Simulation summary

| Formula | Symmetry | Case | Method | Remark | Result | measured |
|---|---|---|---|---|---|---|
| In2Ga5P7 | R3m | - | GGA-PBEsol | doubtful | mean electronic relative permittivity 11.00; mean lattice thermal conductivity at 300 K 34.00 W/(m K); lattice thermal conductivity across the c axis at 300 K 40.09 W/(m K); lattice thermal conductivity along the c axis at 300 K 21.83 W/(m K); mean lattice thermal conductivity at 300 K with a single isotope of each element 35.46 W/(m K); long-wavelength refractive index (mean over directions) 3.317 | - |
| MgZnHfTiN4 | P2/m | - | N12 | doubtful | mean electronic relative permittivity 11.00; long-wavelength refractive index (mean over directions) 3.316 | - |
| Mg2SiO4 | Cmc21 | -1.2% biaxial strain in the (001) plane | r2SCAN+D3(BJ) | - | mean electronic relative permittivity 3.070; long-wavelength refractive index (mean over directions) 1.752 | unstrained Mg2SiO4 (forsterite): refractive index 1.65 (approximate mean index) |
| hexagonal La2O3 | P-3m1 | -3% [11-20] uniaxial strain | r2SCAN+D3(BJ)-ATM | - | mean electronic relative permittivity 4.437; long-wavelength refractive index (mean over directions) 2.107 | unstrained La2O3 (P-3m1): electronic permittivity 4 (from refractive index squared), refractive index 1.89 (at 2000 nm) |
| GaRhF6 | R-3 | - | N12 | - | mean electronic relative permittivity 3.087; long-wavelength refractive index (mean over directions) 1.757; birefringence (extraordinary less ordinary index) 0.063 | - |
| RbO | Cmce | - | GGA-PBEsol | - | mean electronic relative permittivity 2.837; long-wavelength refractive index (mean over directions) 1.684 | - |
| CuAg2Al3S6 | C2 | - | r2SCAN+D3(BJ)-ATM | - | mean electronic relative permittivity 5.528; long-wavelength refractive index (mean over directions) 2.351 | - |
| KMgZnBO3Br2 | R3 | - | PBEsol+U | - | mean electronic relative permittivity 2.517; long-wavelength refractive index (mean over directions) 1.587; birefringence (extraordinary less ordinary index) 0.016 | - |
| RbSnH | P2_1/m | - | GGA-PBEsol | doubtful | mean electronic relative permittivity 9.221; long-wavelength refractive index (mean over directions) 3.037 | - |
| Cs2Au2ZnHgTe4 | C222 | - | GGA-PBEsol | doubtful | mean electronic relative permittivity 7.372; long-wavelength refractive index (mean over directions) 2.715 | - |
| CsKAu2F8 | Imm2 | keeping the CsRbAu2F8 lattice | r²SCAN | - | mean electronic relative permittivity 2.424; long-wavelength refractive index (mean over directions) 1.557 | - |
| Cd2MgSeTe2 | Cm | - | GGA-PBEsol | doubtful | mean electronic relative permittivity 7.265; mean lattice thermal conductivity at 300 K 4.042 W/(m K); mean lattice thermal conductivity at 300 K with a single isotope of each element 4.101 W/(m K); long-wavelength refractive index (mean over directions) 2.695 | - |
| CsRb3AuI2Cl | Pm | - | GGA-PBEsol | - | mean electronic relative permittivity 3.012; long-wavelength refractive index (mean over directions) 1.735 | - |
| Mg2Zn3S4Se | I-4m2 | - | GGA-PBEsol | - | mean electronic relative permittivity 5.398; mean lattice thermal conductivity at 300 K 11.62 W/(m K); lattice thermal conductivity across the c axis at 300 K 14.08 W/(m K); mean lattice thermal conductivity at 300 K with a single isotope of each element 12.21 W/(m K); long-wavelength refractive index (mean over directions) 2.323; birefringence (extraordinary less ordinary index) -0.036 | - |
| Ga4SiGeSe2 | I-4 | - | r²SCAN | doubtful | mean electronic relative permittivity 11.57; long-wavelength refractive index (mean over directions) 3.402 | - |
| BaSr2CaSe4 | P2/m | - | GGA-PBEsol | - | mean electronic relative permittivity 5.572; long-wavelength refractive index (mean over directions) 2.361 | - |
| MgZn5Te2Se4 | Cm | - | r²SCAN | doubtful | mean electronic relative permittivity 6.444; long-wavelength refractive index (mean over directions) 2.539 | - |
| Cd2MgZn3Te6 | P1 | - | GGA-PBEsol | doubtful | mean electronic relative permittivity 8.356; long-wavelength refractive index (mean over directions) 2.891 | - |
| CaAl2S4 | Cccm | - | r²SCAN | - | mean electronic relative permittivity 4.521; long-wavelength refractive index (mean over directions) 2.126 | - |
| B6Sb5P | P31m | [11-20]–[0001] shear strain: +1.5% | r²SCAN | doubtful | mean electronic relative permittivity 10.55; long-wavelength refractive index (mean over directions) 3.249 | - |
| K2CdSnS4 | I-42m | at 6 GPa | r2SCAN+D3(BJ)-ATM | - | mean electronic relative permittivity 5.080; long-wavelength refractive index (mean over directions) 2.254; birefringence (extraordinary less ordinary index) 0.272 | - |
| BaCdF4 | Cmc21 | - | GGA-PBEsol | - | mean electronic relative permittivity 2.541; long-wavelength refractive index (mean over directions) 1.594 | - |
| Zn5Se3STe | Cm | - | GGA-PBEsol | doubtful | mean electronic relative permittivity 7.584; long-wavelength refractive index (mean over directions) 2.754 | - |
| Rb4Au4Se3S | Imm2 | - | r²SCAN | - | mean electronic relative permittivity 4.326; long-wavelength refractive index (mean over directions) 2.080 | - |
| Sr2Sn3O8 | C2/m | - | GGA-PBEsol | - | mean electronic relative permittivity 3.726; long-wavelength refractive index (mean over directions) 1.930 | - |
| hexagonal perovskite BaNiO3 | - | +1.5% biaxial strain in (10-10), no Poisson relaxation | r²SCAN | - | mean electronic relative permittivity 5.520; long-wavelength refractive index (mean over directions) 2.350 | - |
| BaLaCuS2Te | Cmcm | - | GGA-PBEsol | doubtful | mean electronic relative permittivity 6.901; long-wavelength refractive index (mean over directions) 2.627 | - |
| YSc2In2N5 | Imm2 | - | GGA-PBEsol | doubtful | mean electronic relative permittivity 9.502; mean lattice thermal conductivity at 300 K 7.598 W/(m K); mean lattice thermal conductivity at 300 K with a single isotope of each element 7.600 W/(m K); long-wavelength refractive index (mean over directions) 3.083 | - |
| CsCP | R3m | - | GGA-PBEsol | - | mean electronic relative permittivity 2.770; long-wavelength refractive index (mean over directions) 1.664; birefringence (extraordinary less ordinary index) 0.222 | - |
| MgZn2In2O6 | R3m | (11-20) biaxial strain, ε = -2% | GGA-PBEsol | doubtful | mean electronic relative permittivity 4.679; long-wavelength refractive index (mean over directions) 2.163 | - |
| Sr2CaB2O6 | C2/m | - | GGA-PBEsol | - | mean electronic relative permittivity 3.287; long-wavelength refractive index (mean over directions) 1.813 | - |
| CuAg3Si2Se6 | P1 | - | GGA-PBEsol | doubtful | mean electronic relative permittivity 10.42; long-wavelength refractive index (mean over directions) 3.228 | - |